| Crystal | Symmetry | measured | Functional | Result |
|---|---|---|---|---|
| glaserite K₃Na(SO₄)₂ | - | refractive index = 1.4901 (glaserite, single crystal, at 589 nm, in the basal plane), size of the birefringence = 0.006 (glaserite) | r²SCAN shifted to the HSE06 gap | n(0) 1.54; electronic dielectric constant 2.37; n(589 nm) 1.55; Δn (long-wavelength limit) 0.011; optical birefringence at 589 nm 0.012; Abbe number Vd 86 |
| NaBiSi₂O₆ | C2/c | - | r²SCAN | atomic volume 12.6 Å^3/atom |
| RbPtSi | Cmce | - | r²SCAN | atomic volume 29.1 Å^3/atom |
| Fe₆Rh₅Pd | Immm | - | r²SCAN | net magnetization 2.13 Bohr magnetons per atom |
| TlCuAsBr₆ | C2 | - | r²SCAN+rVV10 | effective mass of holes at 9° to the ab-plane normal 1.1 m_e; effective hole mass parallel to b 2.1 m_e; effective mass of holes at 9° to the a-axis 2.3 m_e |
| Y2CoSi2 | C2/m | - | r²SCAN | yttrium 4d density of states at the Fermi energy per eV per yttrium atom 0.61; cobalt 3d density of states at the Fermi energy per eV per cobalt atom 0.76; silicon 3p density of states at the Fermi energy per eV per silicon atom 0.21 |
| Y₃Pd₂Si₄ | C2/m | - | r²SCAN | interband ε2 at 3 eV 9.7; interband ε2 at 5 eV 9.3 |
| Na3SiS3 | P21/c | - | r²SCAN+SOC | SOC-corrected r2SCAN band gap 3.58 eV |